First-principles data

* dissociation of adsorbed SiHCl3 into adsorbed SiHCl2 and Cl on the Si-terminated (111) surface of C54-phase TiSi2 with 8.8 preadsorbed Si atoms per nm², cell cross-section 1.36 nm^2: rev-vdW-DF2 r(Si···Cl) of the scissile bond in the transition structure 2.34 Å, TS imaginary mode frequency with a frozen slab (absolute value) 159 cm^-1, net QTAIM charge on the adsorbate in the transition state -0.26 e, change in forward activation energy on including zero-point energy -0.04 eV
* SiCl2SiCl3–Cl bond-breaking step Si2Cl6* → SiCl2SiCl3* + Cl* on Si-terminated CoSi2(111) with 1.8 PF3 nm⁻² preadsorbed, cell cross-section 1.12 nm^2: rev-vdW-DF2 r(Si···Cl) of the scissile bond in the transition structure 2.32 Å, TS imaginary mode frequency with a frozen slab (absolute value) 137 cm^-1, net QTAIM charge on the adsorbate in the transition state -0.23 e, change in forward activation energy on including zero-point energy -0.03 eV
* the reaction Si2Cl6* → SiCl2SiCl3* + Cl* on Si-terminated Mo3Si(110) precovered with 3.0 PF3 per nm², 1.35 nm² cell: rev-vdW-DF2 (remark: the layer rearranges into a higher form than its reference, and a lower one may exist) r(Si···Cl) of the scissile bond in the transition structure 2.37 Å, TS imaginary mode frequency with a frozen slab (absolute value) 17 cm^-1, net QTAIM charge on the adsorbate in the transition state -0.59 e, change in forward activation energy on including zero-point energy -0.03 eV
* the reaction SiHCl3* → SiHCl2* + Cl* on Si-terminated TaSi2(10-12) precovered with 6.5 I per nm², 1.53 nm² cell: rev-vdW-DF2 (remark: the surface itself rearranges; the layer rearranges into a higher form than its reference, and a lower one may exist; the search may have missed a lower arrangement of the layer) r(Si···Cl) of the scissile bond in the transition structure 2.27 Å, TS imaginary mode frequency with a frozen slab (absolute value) 51 cm^-1, net QTAIM charge on the adsorbate in the transition state -0.36 e, change in forward activation energy on including zero-point energy -0.03 eV